compound; space group; system; theory; remark; result
hexagonal RhCo3(0001); P63/mmc; film thickness 4.1 Å; r²SCAN; -; "near-Fermi-level density of states (DOS, window half-width ≈ 0.2 eV) 0.703 states/eV per atom; largest local spin magnetic moment μ_spin 2.088 Bohr magnetons"
tetragonal Pt3Ni2Au(110); P4/mmm; film thickness 3.9 Å; PBEsol+SOC; -; "near-Fermi-level density of states (DOS, window half-width ≈ 0.2 eV) 1.619 states/eV per atom; largest local spin magnetic moment μ_spin 0.719 Bohr magnetons; magnitude of the largest atomic orbital magnetic moment 0.117 Bohr magnetons"
orthorhombic FeN2; Pnnm; -; TM; -; near-Fermi-level density of states (DOS, window half-width ≈ 0.2 eV) 0.633 states/eV per atom
hexagonal Ti3Pd3Ge2Si; P-62m; -; HSEsol; -; near-Fermi-level density of states (DOS, window half-width ≈ 0.2 eV) 0.205 states/eV per atom
Sc5GeTe4; I4/m; (110) surface, 12.9 Å film; r2SCAN+SOC; -; near-Fermi-level density of states (DOS, window half-width ≈ 0.2 eV) 0.638 states/eV per atom
monoclinic Mg2YGa4(001); C2/c; film thickness 8.6 Å; HSE; -; near-Fermi-level density of states (DOS, window half-width ≈ 0.2 eV) 0.453 states/eV per atom
rhombohedral Zr2Ti2C3N(11-20); R-3m; film thickness 4.7 Å; DFT-LDA; -; near-Fermi-level density of states (DOS, window half-width ≈ 0.2 eV) 0.420 states/eV per atom
tetragonal Nb4CrN5; I4/m; -; r²SCAN; -; "near-Fermi-level density of states (DOS, window half-width ≈ 0.2 eV) 0.369 states/eV per atom; spin polarisation near the Fermi level 20.85 %; G_VRH 129.4 GPa; VRH Young's modulus 340.2 GPa; elastic stiffness coefficient c11 481.2 GPa; elastic stiffness coefficient c12 236.3 GPa"
PdAuIn2; -; (110)-oriented slab, ≈12 Å thick, In → Cu substitution at the outermost In sites; HSE; doubtful; near-Fermi-level density of states (DOS, window half-width ≈ 0.2 eV) 0.254 states/eV per atom
monoclinic ordered GaP0.5Sb0.5(010); C2/m; film thickness 7.3 Å; DFT-LDA; doubtful; near-Fermi-level density of states (DOS, window half-width ≈ 0.2 eV) 0.381 states/eV per atom
BaRhCu2; R3m; (11-20) surface, 8.6 Å film; DFT-LDA; -; near-Fermi-level density of states (DOS, window half-width ≈ 0.2 eV) 0.538 states/eV per atom
orthorhombic ScTe3; Cmcm; two-dimensional (2D) nanosheet, number of layers: 1; HSE06+D3(BJ); -; near-Fermi-level density of states (DOS, window half-width ≈ 0.2 eV) 0.173 states/eV per atom
orthorhombic Sc6Ru5Ge(001); Immm; film thickness 20.2 Å; optB88-vdW; -; near-Fermi-level density of states (DOS, window half-width ≈ 0.2 eV) 0.637 states/eV per atom
β-BiFeO3; Pnma; (100) surface, 5.5 Å film; GGA-PBEsol; not the ground state; "near-Fermi-level density of states (DOS, window half-width ≈ 0.2 eV) 0.607 states/eV per atom; spin polarisation near the Fermi level -67.34 %"
orthorhombic Mg8Au3Sn2(010); Cmmm; film thickness 20.5 Å; HSE; -; near-Fermi-level density of states (DOS, window half-width ≈ 0.2 eV) 0.364 states/eV per atom
trigonal CsMoTeO6; P312; -; r²SCAN; -; near-Fermi-level density of states (DOS, window half-width ≈ 0.2 eV) 0.196 states/eV per atom